{"compound": "Y2AgAu2 intermetallic", "space_group": "P4/mbm, no. 127", "method": "r2SCAN meta-GGA", "CIE 1976 lightness": 80, "a* coordinate in CIELAB color space": 2, "CIELAB b*": 20, "C* value in CIELAB color space": 20}
{"compound": "LiPb2BiO4 (lithium lead bismuth oxide)", "space_group": "Pmmn, no. 59", "method": "r2SCAN+rVV10", "in-plane electron mass [m0]": 0.60, "conduction-band density-of-states effective mass [m0]": 0.71, "300 K effective density of conduction-band states NC [cm^-3]": 1.5e+19, "energy difference between the first and second conduction bands [eV]": 0.48, "hole eff. mass [m0]": 2.0, "in-plane hole effective mass [m0]": 2.4}
{"compound": "Ir2Ga5 intermetallic", "space_group": "C2/c, no. 15", "method": "r2SCAN meta-GGA", "5d-projected local density of states at the Fermi level per eV per iridium atom": 0.17, "4s-projected local density of states at the Fermi level per eV per gallium atom": 0.031, "4p-projected local density of states at the Fermi level per eV per gallium atom": 0.10}
{"compound": "Ba3HfRu2O9", "space_group": "P63/mmc", "method": "r2SCAN meta-GGA", "nearest-neighbour bond length d(Ru–O) [Å]": 1.99, "nearest-neighbour bond length d(Hf–O) [Å]": 2.07, "nearest-neighbour bond length d(Ba–O) [Å]": 2.88}
{"compound": "BaPtPuO6 (barium platinum plutonium oxide)", "space_group": "P-31c, no. 163", "method": "r2SCAN meta-GGA", "saturation magnetisation μ_0M_s [T]": 0.16}
{"compound": "Cl8GeRb6", "space_group": "R-3, no. 148", "method": "r2SCAN+rVV10", "average volume per atom [Å³/atom]": 32.0}
{"compound": "Ba2SrB2S6", "space_group": "C2/m", "method": "r2SCAN+rVV10", "ratio of bulk to shear moduli (K/G)": 2.61, "longitudinal wave velocity [km s⁻¹]": 4.30, "shear wave velocity [km s⁻¹]": 2.17, "mean acoustic wave velocity [km s⁻¹]": 2.43, "T_Debye [K]": 248, "minimum lattice thermal conductivity [W/mK]": 0.56}
{"compound": "EuHf(PO4)2", "space_group": "C2/m", "method": "r2SCAN meta-GGA", "Eu 5d orbital occupancy per atom": 0.6, "occupied Eu 5d band center relative to the valence band maximum [eV]": -7.19, "Eu 4f orbital occupancy per atom": 7.0, "occupied Eu 4f band center relative to the valence band maximum [eV]": -0.08, "Hf 5d orbital occupancy per atom": 1.5, "occupied Hf 5d band center relative to the valence band maximum [eV]": -8.15}
{"compound": "Hf6Co7Al16 intermetallic", "space_group": "Fm-3m, no. 225", "method": "r2SCAN meta-GGA", "mean Hf Bader volume [Å³]": 16.1, "mean Co Bader volume [Å³]": 25.4, "mean Al Bader volume [Å³]": 9.3}
{"compound": "Ti6NiIn2 intermetallic", "space_group": "P-62m, no. 189", "method": "r2SCAN meta-GGA", "modulus of elasticity in shear [GPa]": 53.1, "modulus of elasticity in tension [GPa]": 137, "ν": 0.29, "density [g/cm^3]": 5.98, "bulk modulus of elasticity [GPa]": 111, "A^U": 0.13}
{"compound": "Hf2PtCu", "space_group": "P21/m", "method": "r2SCAN meta-GGA", "average Bader charge of Hf [e]": 1.67, "average Bader charge of Pt [e]": -2.28, "average Bader charge of Cu [e]": -1.05}
{"compound": "ScFePd6 intermetallic", "space_group": "P4/mmm, no. 123", "method": "r2SCAN meta-GGA", "C_abs/V of a small sphere in water (400–700 nm) [μm²/μm³]": 10, "C_abs/V of a small sphere in water (700–1350 nm) [μm²/μm³]": 4.4}
{"compound": "Fe2NbGe (iron niobium germanide)", "space_group": "Fm-3m, no. 225", "method": "r2SCAN meta-GGA", "density of states at the Fermi energy [per eV per atom]": 0.29}
{"compound": "Sc4MgZn3", "space_group": "R-3m", "method": "r2SCAN meta-GGA", "bulk elastic modulus [GPa]": 73}
{"compound": "NiAuGa intermetallic", "space_group": "Cmcm, no. 63", "method": "r2SCAN meta-GGA", "Ni 3d orbital occupancy per atom": 8.9, "centre of gravity of the occupied Ni 3d states with respect to the Fermi energy [eV]": -1.94, "Au 5d orbital occupancy per atom": 9.7, "centre of gravity of the occupied Au 5d states with respect to the Fermi energy [eV]": -4.54, "Ga 4s orbital occupancy per atom": 1.2, "centre of gravity of the occupied Ga 4s states with respect to the Fermi energy [eV]": -7.33}
{"compound": "HfNb2Pd intermetallic", "space_group": "P4mm, no. 99", "method": "r2SCAN meta-GGA", "ρλ product along the least favorable axis [×10⁻¹⁶ Ω m²]": 15.7}
{"compound": "Pd14GaTe (palladium gallium telluride)", "space_group": "Amm2, no. 38", "method": "r2SCAN meta-GGA", "average Bader charge of Pd [e]": -0.08, "average Bader charge of Ga [e]": 0.69, "average Bader charge of Te [e]": 0.44}
{"compound": "ScCu5 intermetallic", "space_group": "P6/mmm, no. 191", "method": "r2SCAN meta-GGA", "hyperbolic window width [eV]": 0.00, "average imaginary part of the interband relative permittivity (800–2500 nm)": 40}
{"compound": "YFeO4", "space_group": "I41/amd", "method": "r2SCAN + SOC", "MAE density [MJ/m³]": -2.67, "E_MAE [meV per magnetic atom]": -1.3, "spin magnetization [T]": 0.44}
{"compound": "HgInSBr", "space_group": "P3m1", "method": "r2SCAN+rVV10", "ΔEf [eV per atom]": -0.59}
{"compound": "KTl2SrBr5 (potassium thallium strontium bromide)", "space_group": "Cmc2_1, no. 36", "method": "r2SCAN+rVV10", "size of the Sr NMR quadrupolar coupling CQ [MHz]": 12.3, "highest NQR transition frequency for Sr [MHz]": 2.04}
{"compound": "AsCaFRh", "space_group": "P4/nmm, no. 129", "method": "r2SCAN meta-GGA", "average Bader charge of Ca [e]": 1.59, "average Bader charge of Rh [e]": -0.32, "average Bader charge of As [e]": -0.40, "average Bader charge of F [e]": -0.87}
{"compound": "Sc2RuSi2 (scandium ruthenium silicide)", "space_group": "P4/mbm, no. 127", "method": "r2SCAN meta-GGA", "dNN(Si–Si) [Å]": 2.40, "nearest-neighbour bond length d(Ru–Si) [Å]": 2.50, "nearest-neighbour bond length d(Sc–Si) [Å]": 2.67}
{"compound": "C10H12Br6N4O", "space_group": "Fdd2, no. 43", "method": "HSE06 hybrid DFT", "computed band gap [eV]": 4.52}
{"compound": "SrIr2Zn9 intermetallic", "space_group": "I4_1/amd, no. 141", "method": "r2SCAN meta-GGA", "plasma energy [eV]": 3.57, "RMS Fermi velocity [×10⁵ m/s]": 4.80, "figure of merit ρ0λ [×10⁻¹⁶ Ω m²]": 20.1, "smallest intraband plasma frequency [eV]": 3.47, "ħω_p (max) [eV]": 3.76, "resistivity–mean free path product along the best axis [×10⁻¹⁶ Ω m²]": 18.6}
{"compound": "C10H13Cl3S2Se", "space_group": "P-1", "method": "r2SCAN+rVV10", "mean C Bader volume [Å³]": 10.3, "mean H Bader volume [Å³]": 6.3, "mean Se Bader volume [Å³]": 23.7, "mean S Bader volume [Å³]": 22.1, "mean Cl Bader volume [Å³]": 31.2}
{"compound": "Zr2PdPtAl2 intermetallic", "space_group": "P-6m2, no. 187", "method": "r2SCAN meta-GGA", "ρλ product along the least favorable axis [×10⁻¹⁶ Ω m²]": 22.7}
{"compound": "Cs3NdAc2Te6 (cesium neodymium actinium telluride)", "space_group": "C2/m, no. 12", "method": "r2SCAN+rVV10", "nearest-neighbour bond length d(Nd–Te) [Å]": 3.22, "nearest-neighbour bond length d(Ac–Te) [Å]": 3.33, "nearest-neighbour bond length d(Cs–Te) [Å]": 3.80}
{"compound": "Cs2PuCl6 (cesium plutonium chloride)", "space_group": "P-3m1, no. 164", "method": "r2SCAN+rVV10", "Nv at 300 K [cm^-3]": 2.7e+20, "energy separation to the next valence band of the same spin [eV]": 0.00, "separation of the valence-band edges of the two spin channels [eV]": 0.73}
{"compound": "AgCuF3 (silver copper fluoride)", "space_group": "P2_1/c, no. 14", "method": "r2SCAN shifted to the HSE06 gap", "direct absorption edge (α = 1 μm⁻¹) [eV]": 3.33, "computed excess of the optical onset over the energy gap [eV]": 0.02, "direct absorption edge (α = 10 μm⁻¹) [eV]": 3.45, "589 nm absorption coefficient due to k-conserving transitions [per μm]": 0.00, "ideal PCE at 0.5 μm absorber thickness (direct transitions only) [%]": 2.1}
{"compound": "Nd3AgSiSe7", "space_group": "P63", "method": "r2SCAN+rVV10", "mean Ag Bader volume [Å³]": 19.0, "mean Nd Bader volume [Å³]": 19.7, "mean Si Bader volume [Å³]": 7.8, "mean Se Bader volume [Å³]": 30.1}
{"compound": "AcO2SeY", "space_group": "P4mm, no. 99", "method": "r2SCAN meta-GGA", "m* of holes parallel to the (001) plane [m0]": 0.81, "hole mass parallel to the c-axis [m0]": 5.0}